| Crystal | Space group | System | Method | Remark | Result |
|---|---|---|---|---|---|
| MgZn3O4 | Pm | +1.5% biaxial strain in the (010) plane | PBEsol | - | harmonic mean of the directional hole effective masses 0.598 m₀; ΔE vs. the undeformed cell 3.424 meV per atom; ⟨σ_∥⟩ (tension positive) 3.274 GPa |
| O6RbW2 | #227 | +1.6% biaxial strain parallel to (001) | PET-OMAD-S (machine-learned potential) | - | ΔE vs. the undeformed cell 5.754 meV per atom; ⟨σ_∥⟩ (tension positive) 3.679 GPa |
| Ge2PbSi | #115 | - | MACE-MPA-0 (machine-learned potential) | - | isotropic shear modulus μ (Hill approximation) 16.36 GPa; Hill-averaged Young's modulus 43.41 GPa; C11 64.44 GPa; C12 25.14 GPa; C13 34.25 GPa; C33 60.30 GPa |
| fluorite-type Cl2Sr | #225 | - | r2SCAN+D3(BJ) | - | energy per atom referenced to the Pnnm structure -62.04 meV per atom |
| FeCo6Pt7 | P4/mmm | -0.5% biaxial strain in the (001) plane | PBE | - | out-of-plane strain normal to (001) 0.544 % |
| AlLa2O6Ru | #123 | - | rSCAN | doubtful | highest spin moment of any atom 0.759 Bohr magnetons |
| MoSe4Ta | #187 | - | revPBE | - | DOS near E_F (about ±0.2 eV) 0.420 states/eV per atom |
| Bi2Ni3Sn2 | #8 | -3% biaxial strain parallel to (010) | PBEsol | - | ΔE vs. the undeformed cell 17.63 meV per atom; ⟨σ_∥⟩ (tension positive) -5.202 GPa |